Formula, System, Functional, Remark, Result
cadmium-doped Si3Ge (P-4m2) containing 7.5×10²⁰ cm⁻³ of substitutional Cd_Ge (6.25% of that sublattice), "non-SOC calculation, ordered alloy host at its undoped r2SCAN lattice constants, periodic neutral impurity array", LAK on r²SCAN geometries, not checked against measurements; its carriers are neither clearly free nor bound, doping-induced conduction band edge shift (aligned at the host cores) 0.094 eV; conduction-band-edge spectral weight after doping 94 %; Cd share of the CB edge 2.4 %; minority-spin CBM minus majority-spin CBM 0.012 eV
4H-SiC (P63mc) with Zn on 2.78% of the Si sites (1.3×10²¹ cm⁻³), "periodic array of neutral dopants, site beside 4 C (hexagonal), at the undoped r2SCAN lattice, site symmetry 3m, no spin-orbit coupling", LAK on r²SCAN geometries, "not checked against measurements; another form is close in energy, and other methods may prefer it", doping-induced conduction band edge shift (aligned at the host cores) 0.123 eV; conduction-band-edge spectral weight after doping 97 %; Zn share of the CB edge 0.9 %; minority-spin CBM minus majority-spin CBM 0.015 eV
Zn2SnO4 (P4122) with Ti on 12.5% of the Zn sites (3.1×10²¹ cm⁻³), "periodic array of neutral dopants, site beside 6 O, at the undoped r2SCAN lattice, no spin-orbit coupling", r2SCAN meta-GGA, not checked against measurements, doping-induced conduction band edge shift (aligned at the host cores) -0.015 eV; conduction-band-edge spectral weight after doping 95 %; Ti share of the CB edge 1.9 %; minority-spin CBM minus majority-spin CBM 0.030 eV
4H-SiC (P63mc) doped with magnesium to 1.3×10²¹ cm⁻³ (2.78% of the silicon sites), "periodic neutral impurity centers of 3m symmetry, pseudo-cubic site with a first shell of 4 C, pristine r2SCAN lattice vectors, non-SOC calculation", HSE06 on r²SCAN geometries, "not checked against measurements; another form is close in energy, and other methods may prefer it", doping-induced conduction band edge shift (aligned at the host cores) 0.056 eV; conduction-band-edge spectral weight after doping 98 %; Mg share of the CB edge 0.6 %; minority-spin CBM minus majority-spin CBM 0.006 eV
2H-WSe2 (P63/mmc) substitutionally doped with hafnium to 6.7×10²⁰ cm⁻³ (4.17% of the tungsten sites), "non-SOC calculation, bulk layered phase, ordered array of charge-neutral dopants, undoped lattice constants from r2SCAN+rVV10", HSE06 on r²SCAN+rVV10 geometries, not checked against measurements; its carriers are neither clearly free nor bound, doping-induced conduction band edge shift (aligned at the host cores) 0.053 eV; conduction-band-edge spectral weight after doping 96 %; Hf share of the CB edge 0.4 %
diamond (Fd-3m) with Tl on 1.56% of the C sites (2.8×10²¹ cm⁻³), "periodic array of neutral dopants, at the undoped r2SCAN lattice, no spin-orbit coupling", HSE06 on r²SCAN geometries, not checked against measurements, doping-induced conduction band edge shift (aligned at the host cores) 0.034 eV; conduction-band-edge spectral weight after doping 88 %; Tl share of the CB edge 3.4 %; minority-spin CBM minus majority-spin CBM 0.017 eV
F-43m phase of BP with Mg-for-B substitution at 6.25% of the B positions (doping level 2.7×10²¹ cm⁻³), "neutral dopants on a regular lattice, r2SCAN cell of the dopant-free crystal, SOC off", LAK on r²SCAN geometries, not checked against measurements; its carriers are neither clearly free nor bound, doping-induced conduction band edge shift (aligned at the host cores) 0.186 eV; conduction-band-edge spectral weight after doping 89 %; Mg share of the CB edge 1.7 %
SiGe (F-43m) with Cd replacing 1.56% of the Si atoms (3.7×10²⁰ cm⁻³), "non-SOC calculation, ordered alloy host at its undoped r2SCAN lattice constants, periodic neutral impurity array", LAK on r²SCAN geometries, not checked against measurements; its carriers are neither clearly free nor bound, doping-induced conduction band edge shift (aligned at the host cores) 0.033 eV; conduction-band-edge spectral weight after doping 98 %; Cd share of the CB edge 0.4 %; minority-spin CBM minus majority-spin CBM 0.007 eV